Computed values

## Ca4Se5Zn (R-3m, no. 166)
HSE results
computed minimum direct energy gap: 2.954 eV

## Ga5NiTaTi (P4/mmm, no. 123), lattice parameters set to TiTaNiAl5 values
PBEsol+DMFT results
largest persistent d-electron local moment in the paramagnet: 0.301 Bohr magnetons
largest instantaneous d-shell magnetic moment: 1.663 Bohr magnetons
m*/m_band: 1.431

## manganese(III) sulfide (R-3c, no. 167)
GGA-PBEsol results
ΔE_f: -0.68 eV per atom

## AsIn4P2Sb (Pmm2, no. 25)
revTPSS results
ΔE_f: -0.10 eV per atom

## Al6As5BP2 (Imm2, no. 44), biaxial ε_∥ = +0.5%, (001) plane
GGA-PBEsol results
hole effective mass (harmonic mean over directions): 0.280 m0
strain energy: 0.393 meV per atom
mean biaxial stress (tension positive): 0.614 GPa

## Ba3ZrTi2O9 (Amm2)
DD-RSH-CAM results
computed bandgap energy: 4.48 eV

## Ag6Au2Mn (P-1, no. 2), +2% uniaxial strain parallel to [100]
vdW-DF-cx results
net magnetic moment μ: 0.47 Bohr magnetons per atom

## CuAl2-type iron distannide
PBEsol+DMFT results
largest persistent d-electron local moment in the paramagnet: 1.172 Bohr magnetons
largest instantaneous d-shell magnetic moment: 2.002 Bohr magnetons
m*/m_band: 3.110